First-principles data

* beta-molybdenum disilicide (P6222), interstitial Cr atom: r2SCAN (remark: this charge state isn't settled) d_min(Cr–Si), q = 0 2.07 angstrom, d_min(Cr–Si), q = -2 2.09 angstrom
* GeSi3 (P-4m2), Cr on Ge's site, an ordered alloy: HSE06 d_min(Cr–Si), q = 0 2.43 angstrom, chromium displacement from the lattice site in the 0 charge state 0.05 angstrom, d_min(Cr–Si), q = -1 2.42 angstrom, chromium displacement from the lattice site in the -1 charge state 0.07 angstrom
* B20 ruthenium monosilicide, interstitial Cr atom: r2SCAN (remark: this charge state isn't settled) d_min(Cr–Si), q = +2 2.15 angstrom